Simulation summary

Task: estimate the DFT (PBEsol) result for a niobium substitutional on silicon in 3C-silicon carbide [No. 216] (charge state +1) (remark: from a small supercell, whose images affect the defect strongly).
Answer: Nb self-force constant (same in all directions) 29.0 eV/Å²

Task: estimate the hybrid DFT (HSE06) result for a niobium substitutional on indium in indium gallium zinc oxide [No. 160] (ordered structure, +2 charge state) (remark: its small supercell probably lowers the symmetry).
Answer: minimum principal value of the onsite force-constant tensor Φii of the niobium atom 15.5 eV/Å², intermediate principal on-site spring constant k_mid of niobium 26.5 eV/Å² and on-site IFC of Nb (stiffest axis) 26.5 eV/Å²